double perovskite strontium yttrium tantalate(010), 5.9 Å thick film by LDA (remark: doubtful: it includes the strain energy of another functional's geometry) => surface energy 1.40 J/m2
K2PbSnAs2(11-20) (No. 156), 4.2 Å thick film by HSE => surface energy 0.32 J/m2